DFT results

formula  symmetry  system  theory  50% thermal conductivity accumulation frequency at 100 nm grain size [1/cm]  90% thermal conductivity accumulation frequency at 100 nm grain size [1/cm]
monoclinic ordered ZnSnSb0.5As1.5  C2  300 K  r2SCAN+rVV10  52  113
tetragonal ordered Mg0.5Zn0.5SnAs2  I-4  600 K  r2SCAN+rVV10  48  113
rhombohedral PtSe2 (platinum diselenide)  R-3m  300 K  r2SCAN+rVV10  77  136
monoclinic VTiMnSe4  Cm  300 K  DFT (r2SCAN)  63  140
monoclinic Au2NiF8  P21/c  300 K  r2SCAN+U  43  155
orthorhombic ErCsSiS4  P212121  600 K  r2SCAN+rVV10  43  173
monoclinic FeAsP  P21/c  300 K  DFT (r2SCAN)  137  271
ScSiTe3  P-31m  at 300 K  r2SCAN+rVV10  44  81
kesterite SnBeCu2Se4  -  600 K  DFT (r2SCAN)  44  75
β-lithium orthovanadate  -  600 K  DFT (r2SCAN)  107  258
monoclinic CrCuBaSe3  P21/m  300 K  DFT (r2SCAN)  44  122
monoclinic AlCu2Se2S  Cc  300 K  DFT (r2SCAN)  47  90